Relaxed structures from a DFT study of Y on Hf's site next to a vacancy of O in HfZrO4 (Pc)

They can include metastable forms and reference structures, such as a clean host or a free molecule. Learned potentials proposed many of the starting structures, and made any amorphous part.

A periodic cell (Hf23O95YZr24, charge +1), relaxed in HSE06:
143
Lattice="-5.2703 -10.0914 5.0721 -5.2277 5.0457 -10.1443 5.2845 -5.0457 -10.1443" pbc="T T T"
Zr -0.034 -1.082 -17.925
O -1.393 -4.855 -16.493
O -1.353 -0.174 -16.454
O -3.198 -2.825 -15.986
Hf -2.409 -6.222 -15.212
Y 0.201 -3.916 -15.103
Hf -2.612 -1.109 -15.114
O -3.801 -5.219 -13.95
O -1.23 -4.976 -13.856
O -3.845 -0.134 -13.887
O -1.225 0.191 -13.942
O -1.716 -2.305 -13.672
O -4.419 -2.792 -13.483
O -4.516 -7.912 -13.438
O -1.889 -7.278 -13.418
O 0.811 -2.828 -13.249
Zr -2.746 -8.898 -12.665
Zr -5.381 -6.245 -12.681
Zr -2.727 -3.894 -12.688
Zr -0.125 -1.166 -12.651
Zr -0.121 -6.259 -12.628
Zr 2.516 -3.849 -12.63
Zr -2.757 1.236 -12.634
O -4.058 -10.261 -11.433
O -1.39 -9.913 -11.405
O -4.003 -5.235 -11.41
O 1.245 -5.236 -11.351
O -1.381 -4.86 -11.363
O 3.881 -4.866 -11.382
O -4.02 -0.178 -11.387
O -1.394 0.174 -11.396
O -3.332 -7.906 -10.857
O -5.994 -7.335 -10.923
O -0.708 -7.251 -10.85
O -3.32 -2.835 -10.924
O -5.959 -2.211 -10.886
O -0.711 -2.196 -10.884
O -3.328 2.203 -10.854
O 1.961 -2.871 -10.788
Hf -2.422 -11.27 -10.144
Hf -5.058 -8.936 -10.117
Hf 0.201 -8.929 -10.143
Hf -2.428 -6.224 -10.122
Hf 2.816 -6.224 -10.123
Hf -5.039 -3.869 -10.143
Hf 0.204 -3.862 -10.119
Hf -2.442 -1.169 -10.124
Hf -5.07 1.174 -10.136
O -3.826 -10.284 -8.885
O -1.186 -9.896 -8.874
O -3.8 -5.215 -8.875
O -6.42 -4.873 -8.893
O -1.168 -4.868 -8.854
O 4.078 -4.801 -8.883
O -3.809 -0.148 -8.875
O -6.438 0.173 -8.881
O -1.177 0.179 -8.875
O 1.468 -5.228 -8.824
O -1.886 -12.274 -8.361
O -4.538 -7.919 -8.351
O -4.516 -2.847 -8.356
O 0.732 -7.907 -8.349
O -7.161 -7.201 -8.33
O -1.912 -7.217 -8.315
O 3.411 -7.22 -8.307
O 0.739 -2.875 -8.295
O -7.148 -2.183 -8.348
O -1.895 -2.183 -8.344
O -4.561 2.186 -8.324
Zr -0.139 -11.265 -7.615
Zr -2.763 -8.911 -7.6
Zr 2.49 -8.917 -7.64
Zr -5.379 -6.217 -7.607
Zr -0.14 -6.229 -7.594
Zr -8.014 -3.861 -7.621
Zr -2.762 -3.857 -7.586
Zr 2.481 -3.855 -7.566
Zr -5.38 -1.169 -7.587
Zr -0.143 -1.166 -7.605
Zr -2.782 1.195 -7.583
O -4.02 -10.275 -6.326
O 1.23 -10.249 -6.338
O -1.394 -9.899 -6.332
O -9.266 -5.218 -6.347
O -4.026 -5.232 -6.331
O 1.173 -5.194 -6.29
O -6.634 -4.85 -6.344
O -1.412 -4.862 -6.314
O -3.945 -0.244 -6.345
O -1.382 0.216 -6.321
O -3.451 2.322 -5.883
O -0.711 -12.266 -5.815
O -3.332 -7.903 -5.798
O -5.965 -7.247 -5.817
O -0.676 -7.233 -5.788
O -3.322 -2.875 -5.77
O 1.939 -2.9 -5.753
O -8.588 -2.842 -5.819
O -5.951 -2.174 -5.787
O -0.711 -2.166 -5.802
Hf 0.199 -13.923 -5.116
Hf -2.439 -11.258 -5.058
Hf -5.067 -8.914 -5.059
Hf 0.201 -8.919 -5.074
Hf -7.665 -6.215 -5.089
Hf -2.443 -6.226 -5.064
Hf -5.066 -3.867 -5.063
Hf -2.449 -1.161 -5.062
Hf 0.129 -3.828 -5.045
O -3.817 -10.269 -3.8
O -1.169 -9.903 -3.807
O -9.075 -5.213 -3.844
O -3.821 -5.239 -3.806
O -6.447 -4.88 -3.812
O -1.205 -4.873 -3.789
O -1.192 0.179 -3.794
O -3.801 -0.209 -3.736
O -4.54 -7.917 -3.267
O -7.176 -7.227 -3.29
O -1.899 -7.244 -3.268
O 0.703 -2.843 -3.251
O -1.909 -2.196 -3.26
O -1.93 -12.26 -3.248
O -4.554 -2.889 -3.245
Zr -2.775 -8.916 -2.521
Zr -5.413 -6.236 -2.535
Zr -0.171 -6.232 -2.507
Zr -2.786 -3.868 -2.532
Zr -0.16 -1.169 -2.518
O -4.028 -10.294 -1.257
O -1.397 -9.936 -1.259
O -4.043 -5.237 -1.261
O -1.416 -4.865 -1.25
O -3.354 -7.911 -0.728
O -5.997 -7.246 -0.731
O -3.348 -2.857 -0.711
O -0.717 -2.167 -0.688
Hf -2.458 -11.268 0.004
Hf -5.086 -8.922 0.007
Hf -2.459 -6.234 0.006
O -3.829 -10.268 1.257
O -3.848 -5.24 1.257
O -4.558 -7.912 1.806

A periodic cell (Hf23O95YZr24, net moment 1 μB), relaxed in HSE06:
143
Lattice="-5.2703 -10.0914 5.0721 -5.2277 5.0457 -10.1443 5.2845 -5.0457 -10.1443" pbc="T T T"
Zr -0.084 -1.136 -17.832
O -1.412 -4.9 -16.507
O -1.378 0.055 -16.482
O -3.225 -2.845 -15.946
Hf -2.416 -6.231 -15.208
Y 0.163 -3.839 -15.18
Hf -2.506 -1.12 -15.177
O -1.192 0.188 -13.952
O -3.813 -5.236 -13.95
O -1.237 -4.946 -13.885
O -3.806 -0.167 -13.928
O -1.805 -2.251 -13.546
O -4.526 -7.922 -13.419
O -1.892 -7.271 -13.412
O -4.478 -2.845 -13.436
O 0.79 -2.827 -13.274
Zr -2.753 -8.912 -12.669
Zr -5.38 -6.237 -12.678
Zr -0.125 -6.237 -12.659
Zr -2.74 -3.889 -12.687
Zr 2.501 -3.859 -12.656
Zr -0.124 -1.168 -12.662
Zr -2.755 1.21 -12.656
O -4.044 -10.268 -11.409
O -1.386 -9.909 -11.404
O -4.003 -5.236 -11.405
O 1.246 -5.235 -11.375
O -1.378 -4.857 -11.377
O 3.882 -4.864 -11.4
O -4.013 -0.181 -11.408
O -1.39 0.183 -11.402
O -3.324 -7.905 -10.859
O -5.964 -7.273 -10.884
O -0.696 -7.24 -10.853
O -3.317 -2.847 -10.892
O -5.948 -2.198 -10.876
O -0.698 -2.185 -10.865
O -3.323 2.193 -10.862
O 1.961 -2.876 -10.8
Hf -2.419 -11.267 -10.141
Hf -5.055 -8.924 -10.131
Hf 0.203 -8.921 -10.14
Hf -2.425 -6.222 -10.131
Hf 2.822 -6.216 -10.136
Hf -5.044 -3.869 -10.141
Hf 0.201 -3.864 -10.13
Hf -2.434 -1.173 -10.133
Hf -5.063 1.171 -10.142
O -3.81 -10.271 -8.879
O -1.176 -9.898 -8.871
O -3.803 -5.221 -8.875
O 1.452 -5.229 -8.851
O -6.426 -4.871 -8.887
O -1.176 -4.864 -8.863
O 4.068 -4.829 -8.889
O -3.813 -0.167 -8.894
O -6.438 0.179 -8.884
O -1.176 0.176 -8.879
O -7.155 -2.188 -8.35
O -1.889 -12.271 -8.348
O -4.538 -7.917 -8.34
O 0.724 -7.912 -8.335
O -7.164 -7.211 -8.332
O -1.912 -7.217 -8.322
O 3.368 -7.208 -8.317
O -4.528 -2.864 -8.341
O 0.719 -2.873 -8.31
O -1.908 -2.176 -8.335
O -4.558 2.167 -8.327
Zr -0.137 -11.271 -7.608
Zr -2.762 -8.911 -7.6
Zr 2.497 -8.911 -7.619
Zr -5.386 -6.223 -7.605
Zr -0.141 -6.227 -7.602
Zr -8.017 -3.864 -7.613
Zr -2.766 -3.858 -7.59
Zr 2.485 -3.859 -7.592
Zr -5.385 -1.173 -7.591
Zr -0.142 -1.173 -7.602
Zr -2.777 1.185 -7.595
O -3.958 -0.243 -6.363
O -4.019 -10.275 -6.325
O 1.22 -10.256 -6.333
O -1.397 -9.905 -6.33
O -9.273 -5.23 -6.34
O -4.024 -5.235 -6.33
O 1.201 -5.212 -6.313
O -6.643 -4.859 -6.338
O -1.403 -4.863 -6.323
O -1.377 0.209 -6.327
O -3.346 2.275 -5.872
O -0.704 -12.273 -5.797
O -3.329 -7.904 -5.792
O -5.96 -7.243 -5.809
O -0.684 -7.234 -5.79
O -8.592 -2.857 -5.808
O -3.322 -2.877 -5.769
O 1.931 -2.877 -5.771
O -5.955 -2.19 -5.787
O -0.711 -2.175 -5.796
Hf 0.191 -13.951 -5.093
Hf -2.44 -11.265 -5.061
Hf -5.068 -8.915 -5.062
Hf 0.193 -8.92 -5.069
Hf -7.679 -6.221 -5.077
Hf -2.44 -6.223 -5.066
Hf -5.066 -3.87 -5.062
Hf 0.156 -3.845 -5.061
Hf -2.459 -1.154 -5.069
O -3.819 -10.272 -3.801
O -1.184 -9.905 -3.807
O -9.076 -5.23 -3.82
O -3.816 -5.236 -3.803
O -6.446 -4.879 -3.808
O -1.192 -4.872 -3.799
O -3.811 -0.201 -3.76
O -1.193 0.179 -3.804
O -4.542 -7.918 -3.265
O -7.167 -7.231 -3.287
O -1.911 -7.234 -3.266
O 0.703 -2.864 -3.257
O -1.915 -2.187 -3.259
O -1.929 -12.256 -3.244
O -4.554 -2.884 -3.248
Zr -2.776 -8.914 -2.526
Zr -5.408 -6.234 -2.53
Zr -0.159 -6.235 -2.521
Zr -2.782 -3.863 -2.53
Zr -0.16 -1.177 -2.528
O -4.027 -10.286 -1.259
O -1.399 -9.918 -1.261
O -4.038 -5.231 -1.26
O -1.411 -4.865 -1.259
O -3.344 -7.91 -0.726
O -5.962 -7.227 -0.717
O -3.344 -2.859 -0.71
O -0.72 -2.179 -0.705
Hf -2.454 -11.267 0.001
Hf -5.083 -8.919 0.004
Hf -2.456 -6.227 0.005
O -3.832 -10.272 1.261
O -3.838 -5.235 1.264
O -4.559 -7.917 1.81

A periodic cell (Hf23O95YZr24, charge -1), relaxed in HSE06:
143
Lattice="-5.2703 -10.0914 5.0721 -5.2277 5.0457 -10.1443 5.2845 -5.0457 -10.1443" pbc="T T T"
Zr -0.126 -1.175 -17.753
O -1.437 -4.92 -16.455
O -1.375 0.27 -16.484
O -0.729 -2.074 -16.024
Hf -2.418 -6.25 -15.189
Hf -2.406 -1.151 -15.246
Y 0.129 -3.86 -15.146
O -3.755 -5.207 -13.953
O -1.18 0.175 -13.951
O -3.795 -0.182 -13.945
O -1.828 -2.256 -13.502
O -4.518 -7.9 -13.42
O -1.889 -7.213 -13.384
O -4.519 -2.856 -13.41
O 0.766 -2.864 -13.219
Zr -2.753 -8.912 -12.675
Zr -5.371 -6.228 -12.662
Zr -0.108 -6.236 -12.69
Zr -2.755 -3.864 -12.677
Zr 2.504 -3.869 -12.655
Zr -0.127 -1.175 -12.657
Zr -2.757 1.182 -12.676
O -1.364 -4.865 -11.457
O -4.012 -10.249 -11.417
O -1.378 -9.903 -11.408
O -4.005 -5.224 -11.401
O 1.26 -5.233 -11.376
O 3.89 -4.867 -11.402
O -4.008 -0.187 -11.406
O -1.386 0.182 -11.402
O -3.329 -7.892 -10.866
O -5.942 -2.187 -10.866
O -3.321 2.185 -10.87
O -5.935 -7.208 -10.845
O -0.702 -7.236 -10.823
O -3.308 -2.855 -10.836
O 1.976 -2.882 -10.782
O -0.698 -2.179 -10.847
Hf -2.417 -6.216 -10.156
Hf 0.208 -3.866 -10.154
Hf -2.425 -11.269 -10.147
Hf -5.062 -8.915 -10.145
Hf 0.202 -8.915 -10.142
Hf 2.822 -6.222 -10.146
Hf -5.051 -3.865 -10.133
Hf -2.432 -1.167 -10.12
Hf -5.057 1.174 -10.137
O -3.815 -10.28 -8.882
O -1.181 -9.899 -8.871
O -3.808 -5.228 -8.877
O 1.436 -5.233 -8.868
O -6.433 -4.868 -8.876
O -1.184 -4.858 -8.899
O 4.064 -4.856 -8.884
O -3.816 -0.167 -8.886
O -6.433 0.181 -8.859
O -1.172 0.175 -8.872
O 3.333 -7.229 -8.36
O -4.537 2.191 -8.352
O -1.903 -12.27 -8.34
O -4.543 -7.928 -8.326
O 0.71 -7.922 -8.33
O -7.167 -7.223 -8.337
O -1.924 -7.209 -8.322
O -4.54 -2.87 -8.321
O 0.702 -2.868 -8.327
O -7.162 -2.19 -8.342
O -1.919 -2.166 -8.312
Zr -0.144 -11.273 -7.604
Zr -2.767 -8.911 -7.605
Zr 2.483 -8.913 -7.593
Zr -5.394 -6.233 -7.607
Zr -0.141 -6.226 -7.616
Zr -8.019 -3.869 -7.603
Zr -2.768 -3.863 -7.601
Zr 2.476 -3.851 -7.617
Zr -5.39 -1.18 -7.575
Zr -0.14 -1.177 -7.591
Zr -2.783 1.188 -7.578
O -3.963 -0.255 -6.359
O -4.019 -10.282 -6.324
O 1.201 -10.275 -6.327
O -1.403 -9.905 -6.328
O -9.278 -5.248 -6.338
O -4.017 -5.246 -6.336
O 1.232 -5.223 -6.335
O -6.648 -4.879 -6.335
O -1.388 -4.862 -6.343
O -1.373 0.203 -6.324
O -0.698 -12.281 -5.79
O -3.331 -7.91 -5.786
O 1.914 -7.895 -5.804
O -5.958 -7.244 -5.796
O -0.705 -7.233 -5.8
O -8.583 -2.89 -5.79
O -3.317 -2.89 -5.768
O 1.913 -2.845 -5.793
O -5.958 -2.215 -5.788
O -0.709 -2.181 -5.787
O -3.295 2.231 -5.837
Hf 0.189 -13.974 -5.078
Hf -2.43 -11.265 -5.056
Hf -5.067 -8.919 -5.06
Hf 0.192 -8.908 -5.072
Hf -7.696 -6.228 -5.067
Hf -2.437 -6.224 -5.077
Hf -5.059 -3.885 -5.067
Hf 0.184 -3.864 -5.071
Hf -2.459 -1.162 -5.072
O -3.81 -10.269 -3.799
O -1.171 -9.914 -3.8
O -3.819 -5.254 -3.806
O -9.07 -5.212 -3.816
O -6.45 -4.868 -3.806
O -1.195 -4.869 -3.811
O -1.195 0.177 -3.806
O -3.81 -0.225 -3.748
O -4.548 -7.922 -3.256
O -7.165 -7.228 -3.273
O -1.918 -7.226 -3.269
O -4.553 -2.913 -3.259
O 0.707 -2.873 -3.267
O -1.918 -2.19 -3.258
O -1.92 -12.247 -3.234
Zr -2.774 -8.906 -2.526
Zr -5.406 -6.23 -2.53
Zr -0.151 -6.223 -2.533
Zr -2.786 -3.868 -2.534
Zr -0.16 -1.188 -2.535
O -4.029 -10.272 -1.258
O -1.404 -9.896 -1.257
O -4.031 -5.235 -1.258
O -1.407 -4.863 -1.255
O -3.339 -7.904 -0.718
O -5.947 -7.215 -0.708
O -3.352 -2.862 -0.724
O -0.724 -2.191 -0.726
Hf -2.454 -11.262 0.001
Hf -5.084 -8.914 0.007
Hf -2.45 -6.222 0.011
O -3.835 -10.272 1.265
O -3.835 -5.231 1.271
O -4.564 -7.919 1.819

A periodic cell (Hf23O95YZr24, charge +1), relaxed in DD-r2SCAN (20.5% exact exchange):
143
Lattice="-5.2573 -10.0683 5.0593 -5.2122 5.0342 -10.1186 5.2723 -5.0342 -10.1186" pbc="T T T"
Zr -0.031 -1.085 -17.877
O -1.385 -4.846 -16.452
O -1.338 -0.169 -16.405
O -3.185 -2.824 -15.935
Hf -2.403 -6.208 -15.172
Y 0.194 -3.898 -15.066
Hf -2.603 -1.106 -15.076
O -3.797 -5.215 -13.916
O -3.839 -0.142 -13.854
O -1.228 0.198 -13.906
O -1.233 -4.96 -13.825
O -1.709 -2.296 -13.635
O -4.509 -7.906 -13.392
O -1.89 -7.251 -13.371
O -4.41 -2.796 -13.44
O 0.801 -2.835 -13.196
Zr -2.718 -3.887 -12.654
Zr -2.735 -8.881 -12.633
Zr -5.363 -6.23 -12.648
Zr -0.117 -6.242 -12.597
Zr 2.514 -3.844 -12.596
Zr -0.121 -1.162 -12.616
Zr -2.747 1.231 -12.601
O -4.035 -10.242 -11.403
O -1.375 -9.887 -11.375
O -3.983 -5.228 -11.379
O 3.882 -4.852 -11.35
O -4 -0.182 -11.357
O -1.382 0.176 -11.364
O 1.252 -5.229 -11.321
O -1.367 -4.846 -11.334
O -5.975 -7.317 -10.883
O -3.308 -2.832 -10.883
O -3.32 -7.893 -10.814
O -0.701 -7.231 -10.809
O -5.939 -2.204 -10.846
O -0.705 -2.188 -10.84
O -3.314 2.192 -10.81
O 1.962 -2.869 -10.744
Hf -2.413 -11.24 -10.117
Hf -5.045 -8.922 -10.092
Hf 0.201 -8.911 -10.117
Hf -2.42 -6.209 -10.096
Hf 2.81 -6.209 -10.095
Hf -5.026 -3.864 -10.115
Hf 0.205 -3.856 -10.093
Hf -2.435 -1.165 -10.096
Hf -5.056 1.167 -10.11
O -3.824 -10.271 -8.863
O -1.19 -9.866 -8.853
O -3.796 -5.212 -8.854
O -6.409 -4.856 -8.872
O 4.062 -4.787 -8.857
O -3.806 -0.157 -8.854
O -6.428 0.178 -8.861
O -1.181 0.186 -8.852
O 1.459 -5.223 -8.804
O -1.171 -4.85 -8.834
O -1.889 -12.235 -8.328
O -4.534 -7.914 -8.318
O 0.721 -7.901 -8.317
O -7.149 -7.174 -8.297
O -1.915 -7.19 -8.282
O 3.394 -7.196 -8.276
O -4.511 -2.853 -8.324
O 0.731 -2.88 -8.262
O -7.136 -2.169 -8.317
O -1.897 -2.168 -8.31
O -4.557 2.166 -8.29
Zr -0.138 -11.24 -7.594
Zr -2.755 -8.893 -7.58
Zr 2.484 -8.9 -7.621
Zr -5.363 -6.204 -7.586
Zr -0.138 -6.214 -7.575
Zr -7.99 -3.856 -7.601
Zr -2.753 -3.851 -7.566
Zr -5.365 -1.166 -7.566
Zr -0.141 -1.163 -7.584
Zr -2.771 1.189 -7.564
Zr 2.478 -3.849 -7.545
O -4 -10.255 -6.307
O 1.233 -10.231 -6.32
O -1.382 -9.873 -6.314
O -9.232 -5.212 -6.328
O -4.006 -5.224 -6.313
O 1.178 -5.185 -6.274
O -6.607 -4.837 -6.326
O -1.4 -4.847 -6.296
O -3.929 -0.245 -6.328
O -1.371 0.218 -6.302
O -3.435 2.315 -5.856
O -0.705 -12.235 -5.784
O -3.32 -7.889 -5.77
O -5.944 -7.228 -5.789
O -0.671 -7.213 -5.76
O -8.562 -2.842 -5.791
O -5.933 -2.168 -5.759
O -0.705 -2.157 -5.771
O -3.309 -2.872 -5.74
O 1.938 -2.898 -5.723
Hf 0.199 -13.895 -5.1
Hf 0.201 -8.901 -5.061
Hf -7.645 -6.199 -5.076
Hf -2.436 -6.21 -5.051
Hf -2.432 -11.232 -5.043
Hf -5.054 -8.897 -5.044
Hf -5.052 -3.861 -5.048
Hf 0.13 -3.822 -5.031
Hf -2.445 -1.157 -5.046
O -3.814 -10.253 -3.792
O -1.172 -9.873 -3.798
O -9.056 -5.208 -3.837
O -3.818 -5.236 -3.797
O -6.437 -4.862 -3.803
O -1.208 -4.856 -3.781
O -1.196 0.185 -3.785
O -3.799 -0.215 -3.729
O -7.164 -7.2 -3.27
O -1.933 -12.222 -3.228
O -4.535 -7.911 -3.247
O -1.902 -7.218 -3.249
O -4.55 -2.894 -3.225
O 0.693 -2.85 -3.229
O -1.911 -2.18 -3.238
Zr -2.766 -8.898 -2.513
Zr -5.397 -6.221 -2.527
Zr -0.17 -6.217 -2.5
Zr -2.778 -3.862 -2.524
Zr -0.157 -1.166 -2.511
O -4.009 -10.275 -1.252
O -1.385 -9.911 -1.253
O -4.024 -5.23 -1.256
O -1.404 -4.85 -1.246
O -3.342 -7.898 -0.711
O -5.977 -7.225 -0.714
O -3.335 -2.856 -0.694
O -0.709 -2.158 -0.67
Hf -2.453 -11.242 0.006
Hf -5.073 -8.905 0.009
Hf -2.454 -6.218 0.007
O -3.828 -10.254 1.253
O -3.846 -5.237 1.252
O -4.555 -7.907 1.815

A periodic cell (Hf23O95YZr24, net moment 1 μB), relaxed in DD-r2SCAN (20.5% exact exchange):
143
Lattice="-5.2573 -10.0683 5.0593 -5.2122 5.0342 -10.1186 5.2723 -5.0342 -10.1186" pbc="T T T"
Zr -0.083 -1.136 -17.782
O -1.405 -4.889 -16.468
O -1.364 0.063 -16.435
O -3.213 -2.842 -15.894
Hf -2.41 -6.215 -15.17
Y 0.158 -3.822 -15.145
Hf -2.497 -1.115 -15.14
O -3.809 -5.231 -13.917
O -1.24 -4.928 -13.854
O -3.801 -0.175 -13.896
O -1.195 0.195 -13.917
O -1.802 -2.237 -13.506
O -4.52 -7.915 -13.373
O -1.894 -7.243 -13.366
O -4.471 -2.848 -13.392
O 0.779 -2.833 -13.224
Zr -2.732 -3.881 -12.655
Zr -2.743 -8.894 -12.637
Zr -5.363 -6.221 -12.645
Zr -0.122 -6.22 -12.629
Zr 2.498 -3.852 -12.624
Zr -0.121 -1.163 -12.626
Zr -2.745 1.206 -12.624
O -4.022 -10.248 -11.378
O -1.372 -9.882 -11.374
O -3.983 -5.227 -11.375
O 3.881 -4.85 -11.369
O -3.993 -0.184 -11.378
O -1.378 0.186 -11.371
O 1.252 -5.227 -11.345
O -1.365 -4.842 -11.349
O -3.305 -2.843 -10.852
O -3.311 -7.89 -10.817
O -5.944 -7.251 -10.843
O -0.69 -7.218 -10.812
O 1.96 -2.874 -10.758
O -5.929 -2.189 -10.837
O -0.693 -2.175 -10.822
O -3.31 2.184 -10.82
Hf -2.411 -11.237 -10.114
Hf -5.041 -8.906 -10.105
Hf 0.202 -8.902 -10.115
Hf -2.418 -6.205 -10.106
Hf 2.815 -6.199 -10.11
Hf -5.031 -3.862 -10.115
Hf 0.202 -3.857 -10.105
Hf -2.428 -1.167 -10.106
Hf -5.049 1.167 -10.117
O -3.808 -10.256 -8.857
O -3.8 -5.216 -8.855
O -6.416 -4.853 -8.866
O 4.05 -4.812 -8.865
O -3.811 -0.175 -8.873
O -6.429 0.186 -8.866
O -1.181 0.184 -8.857
O -1.18 -9.867 -8.85
O 1.441 -5.224 -8.832
O -1.18 -4.844 -8.844
O -1.893 -12.232 -8.315
O -4.534 -7.911 -8.307
O 0.713 -7.905 -8.304
O -7.153 -7.183 -8.3
O -1.915 -7.189 -8.29
O 3.35 -7.183 -8.286
O -4.524 -2.868 -8.309
O 0.71 -2.877 -8.278
O -7.144 -2.173 -8.32
O -1.911 -2.159 -8.302
O -4.553 2.15 -8.294
Zr -0.137 -11.244 -7.587
Zr -2.754 -8.891 -7.58
Zr 2.487 -8.894 -7.603
Zr -5.37 -6.207 -7.585
Zr -0.14 -6.211 -7.583
Zr -7.994 -3.857 -7.593
Zr -2.758 -3.85 -7.571
Zr 2.479 -3.851 -7.573
Zr -5.371 -1.169 -7.572
Zr -0.14 -1.169 -7.582
Zr -2.768 1.18 -7.576
O -4 -10.254 -6.306
O 1.223 -10.236 -6.315
O -1.386 -9.879 -6.313
O -9.24 -5.223 -6.322
O -4.005 -5.226 -6.313
O 1.206 -5.203 -6.298
O -6.617 -4.845 -6.321
O -1.391 -4.848 -6.306
O -3.942 -0.244 -6.346
O -1.366 0.212 -6.309
O -0.699 -12.241 -5.767
O -3.317 -7.889 -5.763
O -5.942 -7.223 -5.78
O -0.68 -7.213 -5.762
O -8.567 -2.855 -5.78
O -5.938 -2.182 -5.76
O -0.706 -2.166 -5.767
O -3.328 2.267 -5.844
O -3.31 -2.874 -5.74
O 1.929 -2.874 -5.743
Hf 0.19 -13.922 -5.077
Hf 0.191 -8.901 -5.057
Hf -7.661 -6.204 -5.064
Hf -2.434 -6.206 -5.053
Hf -2.454 -1.149 -5.055
Hf -2.434 -11.237 -5.047
Hf -5.055 -8.896 -5.048
Hf -5.054 -3.863 -5.048
Hf 0.156 -3.838 -5.049
O -3.817 -10.255 -3.793
O -1.189 -9.874 -3.799
O -9.059 -5.224 -3.812
O -3.814 -5.231 -3.796
O -6.437 -4.86 -3.8
O -1.196 -4.853 -3.792
O -3.808 -0.206 -3.753
O -1.198 0.186 -3.795
O -7.156 -7.203 -3.267
O -1.932 -12.216 -3.224
O -4.539 -7.91 -3.245
O -1.914 -7.206 -3.247
O -4.55 -2.888 -3.229
O 0.693 -2.869 -3.237
O -1.918 -2.171 -3.239
Zr -2.768 -8.895 -2.52
Zr -5.393 -6.218 -2.524
Zr -0.158 -6.219 -2.515
Zr -2.774 -3.855 -2.524
Zr -0.158 -1.173 -2.521
O -4.009 -10.266 -1.254
O -1.387 -9.891 -1.256
O -4.019 -5.222 -1.256
O -1.399 -4.85 -1.255
O -3.333 -7.896 -0.71
O -5.942 -7.204 -0.7
O -3.332 -2.857 -0.693
O -0.715 -2.169 -0.689
Hf -2.449 -11.238 0.002
Hf -5.071 -8.9 0.005
Hf -2.451 -6.21 0.004
O -3.831 -10.256 1.257
O -3.839 -5.232 1.258
O -4.557 -7.91 1.818
